## CsRbGeBrCl3 in Imm2
DFT (r2SCAN) results
mean electron mass: 0.18 electron masses

## monoclinic Sn₃CaBaO₈ in Cm
DFT (r2SCAN) results
density: 5.625 g/cm³
mean distance to the nearest neighbour: 2.115 Å
lattice constant a: 11.86 Å
lattice constant b: 6.459 Å
lattice constant c: 5.424 Å
β of the conventional cell: 110.0 °